Calculated properties

## Langmuir–Hinshelwood step HCOOH* + O* → HCOO* + OH* on the (0001) surface of Ru precovered with 5.9 O per nm², A = 1.02 nm²
harmonic transition-state theory on rev-vdW-DF2 results
remark: this method missed its lab check on clean surfaces' barriers
log₁₀(k_1/s⁻¹), forward step, per site with θ = 1 for each adsorbed reactant, T = 200 °C: 10.8
log₁₀(k_1/s⁻¹), forward step, per site with θ = 1 for each adsorbed reactant, T = 300 °C: 11.1
log₁₀(k_1/s⁻¹), forward step, per site with θ = 1 for each adsorbed reactant, T = 400 °C: 11.4
log10(k_rev/s⁻¹) at 300 °C, per site at unit coverages: 8.4

## decomposition of surface-bound NH3 to surface-bound NH2 and H on Rh(111) with 11.9 coadsorbed F atoms per nm², A = 1.01 nm²
harmonic transition-state theory on r2SCAN+rVV10//rev-vdW-DF2 results
remark: the same calculation in rev-vdW-DF2 missed its lab check on clean surfaces' barriers; the slab's lower magnetic state isn't used
200 °C forward rate constant, log10(k/s⁻¹): -12.6
300 °C forward rate constant, log10(k/s⁻¹): -8.1
400 °C forward rate constant, log10(k/s⁻¹): -5.0